With r2SCAN, we obtain for Ca2InSn (P4/mmm, #123) an energy width ΔE of the hyperbolic window of 0.00 eV and an avg. Im ε_inter for λ from 800 to 2500 nm of 34.
With r2SCAN, we obtain for La2ZnSi (P21/m, #11) a silicon 3p occupation number per atom of 3.2 and an occupied Si 3p band centre relative to EF of -1.90 eV.